Q: What does SevenNet-0+D3(BJ) (machine-learned potential) give for Cu$_2$GeSeS$_2$ (Cc, #9)?
A: The G$_{Hill}$ is 17.25 GPa, the Young's modulus (Voigt–Reuss–Hill average) is 48.05 GPa, the Γ-point frequency of the computational cell's topmost phonon branch is 354.5 cm-1, the formation energy referenced to the Cc phases of Cu$_2$GeSe$_3$ and Cu$_2$GeS$_3$ is 10.41 meV/atom, the VRH Poisson's ratio is 0.392 and the isotropic aggregate V$_P$ is 4.418 km s⁻¹.